DFT results

Within the study of adsorption in HSE06+D4 (starting from r2SCAN+rVV10's structures), a (211)-oriented ordered MgHf₀.₂₅Ti₀.₇₅N₂ surface [P2/m] is found to have a CO adsorption energy (HSE06+D4) of -1.22 eV.
LaTaO₄ [Pna2₁] was studied in HSEsol, where its E_f equals -3.4 eV atom⁻¹.
Al2Cr3O12 [P21/c] was studied in DFT-HSE06, where its theoretical smallest direct band-gap energy E_g,dir equals 3.69 eV.
a (110)-oriented ordered AlSb₀.₇₅As₀.₂₅ surface [P4̄3m] was studied in r2SCAN+rVV10, where its surface energy equals 0.8 J m⁻².